Computed values

(1 0 0) Sr2TiO3F2 surface [#129], 7.5 Å thin film; r2SCAN meta-GGA; specific surface energy: 0.7 J/m2
Y2RhPd [Fm-3m], (110) surface, 4.8 Å film; HSE06 hybrid DFT (remark: doubtful: it includes the strain energy of another functional's geometry); specific surface energy: 1.0 J/m2